Compound  Symmetry  Case  Theory  Remark  Result
In8N3Sb5  Cm  -  DFT-r2SCAN  -  lattice constant a 7.272 Å; lattice constant b 4.198 Å; lattice constant c 28.47 Å
Ce1 Cu1 O1 Te1  No. 129  (100) surface, 4.0 Å slab  DFT-r2SCAN  -  surface energy 0.52 J/m²
Ge2 S1 Se2 Sn1  No. 156  neutral Sn antisite on the S site (next to 3 Ge and 3 Sn), 36-atom simulation cell  DFT-HSE06  -  computed gap between filled and empty levels 0.000 eV
CaPdBN  P4/nmm  (100) surface, 16.8 Å film  SCAN+rVV10  -  computed band gap 0.00 eV
La2RhSe  R-3m  (11-20) surface, 4.1 Å film  DFT-HSE06  -  work function 2.82 eV
Cu3 Na3 P2 S6 Se2  No. 1  -  DFT-r2SCAN  -  mean electron effective mass 0.33 electron masses
La4SnPb3O4  I4mm  -  TM  doubtful  density of states within about 0.4 eV of the Fermi level 0.266 states/eV per atom
Ga1 In4 P1 Sb4  No. 8  -  DFT-r2SCAN  -  formation energy -0.25 eV per atom
PtN2  Pa-3  Cl substituting for Pt, 1 in 8  DFT-r2SCAN  -  substitution energy 6.09 eV
Mg2SeTe  P3m1  (11-20) surface, 8.8 Å film  HISS  doubtful: it includes the strain energy of another functional's geometry  surface energy 0.36 J/m²
Cu2 Ru3 Ta1 Ti4  No. 160  (11$\bar{2}$0) surface, 6.5 Å slab  DFT-r2SCAN  -  density of states within about 0.2 eV of the Fermi level 0.840 states/eV per atom
In2 Pd2 Rh1 Sn1 Y3  No. 38  (010) surface, 6.6 Å slab  DFT-r2SCAN  -  mean distance to the nearest neighbour 2.759 Å; distance between the film's outermost nuclei 4.893 Å; shortest distance between two atoms 2.647 Å